Simulation summary

We ran r²SCAN on Sr2YScNi4Zn2 in C222 and found that its volume is 19.8 Å³/atom. We ran LAK on CdFeCs2C6N6 in Fm-3m, #225 (P = 4 GPa) and found that its volume is 18.5 Å³/atom.